Formula & Case & Theory & Remark & Result \\
\hline
sapphire (alumina) & aluminum-site tungsten, most stable geometry for each charge state & DD-r2SCAN & not checked against measurements & relaxation volume in charge state +1 with the Fermi level at the valence band maximum 8.8 Å3; Ω$_{rel}$ for q = +1 with E$_{F}$ at the conduction-band minimum 16.8 Å3 \\
underdense amorphous InGaZnO$_{4}$ of density 5.24 g/cm³ & In atom (bonded to 5 O at 2.02 to 2.38 Å), no defects, quench #3 & r2SCAN with semicore states & such values missed their lab check, which had only other elements; a learned potential made the glass & indium-115 quadrupolar coupling C_Q -390 MHz \\